Task: estimate the DFT (LDA) result for Rh (P6₃/mmc) (remark: doubtful).
Answer: average Fermi velocity 4.220 10⁵ m/s

Task: estimate the DFT (PBEsol) result for TiAl₃ (Pmmm) (remark: doubtful).
Answer: average Fermi velocity 3.811 10⁵ m/s

Q: What does SG4 give for Sr₂AgMg (P4/mmm) (cell parameters taken from Sr₂AgZn) (remark: doubtful)?
A: The average Fermi velocity is 4.276 10⁵ m/s.

Task: estimate the rSCAN result for Pd₂GeSi (P4mm) (remark: doubtful).
Answer: average Fermi velocity 7.497 10⁵ m/s

Q: What does r²SCAN+SOC give for AuPd (Pmmn) (remark: doubtful)?
A: The average Fermi velocity is 3.904 10⁵ m/s.

Q: What does DFT (PBEsol) give for Ti₃Sn (Pm3̄m) (uniaxial strain ε = -0.5% along [111]) (remark: doubtful)?
A: The average Fermi velocity is 1.918 10⁵ m/s.

Task: estimate the DFT (PBEsol) result for TiZnIn₂ (P4/mmm) (cell parameters taken from ScZnIn₂) (remark: doubtful).
Answer: average Fermi velocity 5.228 10⁵ m/s

Task: estimate the DFT (PBEsol) result for HfAuZnIn (F-43m) (remark: doubtful).
Answer: average Fermi velocity 4.608 10⁵ m/s